First-principles data

| Compound | System | Method | Remark | Position of the slab's highest filled level on the vacuum scale following the reaction and release of any volatile product [eV] | Slab ε_LUMO referenced to the vacuum level (after the step, any evolved gas removed) [eV] | Outward dipole moment change Δμ per cell after the reaction step, relative to the surface before it, excluding any gas-phase product [e Å] |
|---|---|---|---|---|---|---|
| α-cristobalite SiO2(101) surface with 4.9 single silanol groups/nm² | reaction Ga-O-H* + TiCl4 → Ga-O-TiCl3* + HCl (next cycle's ligand exchange; following O-H* + GaMe3 → O-GaMe2* + CH4 and then O-GaMe2* + H2O → O-GaMe(OH)* + CH4 and then O-GaMe(OH)* + H2O → O-Ga(OH)2* + CH4; the grafted Ga is bonded to one O and one OH of the surface), 1.63 nm² cell | r2SCAN+rVV10 | the starting surface has a lower form | -8.32 | -4.25 | -0.37 |
| β-Si3N4(0001) functionalized with 6.0 NH2 and 6.0 NH per square nanometer | reaction N-H* + SnMe4 → N-SnMe3* + CH4 (first ligand exchange), 1.50 nm² cell | r2SCAN+rVV10 | - | -4.28 | -0.69 | -0.03 |